Au4In4Te3Se5 (P1) by hybrid DFT (HSE06) => energy of mixing ΔE_mix (reference states: AuInTe2 and AuInSe2, both in space group I-42m) 2.177 meV per atom